Simulation summary

At the r2SCAN+rVV10 level, trigonal Ge2MgTe2 (P-3m1, trigonal) shows a formation energy per atom of -0.37 eV per atom.